DFT results

HSE06 gives the (101) surface of TiNb2Ga4 intermetallic (space group I4/mmm) (8.4 Å film) a density of states within about 0.2 eV of the Fermi level of 0.454 states/eV per atom.

HSE12 gives the (010) surface of Zr5TiZn6 intermetallic (space group Cmmm) (13.8 Å film) a density of states within about 0.2 eV of the Fermi level of 0.303 states/eV per atom.

BEEF-vdW gives MgSc5Ni4 (space group P4/mmm) a density of states within about 0.2 eV of the Fermi level of 0.758 states/eV per atom.

rVV10 gives an isolated sheet of vanadium tin sulfide VSnS4 (space group Pmn2_1) (1 layer) a density of states within about 0.2 eV of the Fermi level of 0.375 states/eV per atom, a spin polarisation near the Fermi level of 67.03 % and a largest spin moment on one atom of 0.729 μB.